According to WC, the (11-20) surface of CdSnP2 [P3m1] (6.2 Å film) has an E_vac − E_CBM of 5.10 eV. Experimentally, CdSnP2 (chalcopyrite, I-42d) has an electron affinity of 4.41 eV.
At the DFT-r2SCAN level, the (100) surface of SnPb2S3 [Immm] (8.3 Å film) shows an E_vac − E_CBM of 3.30 eV.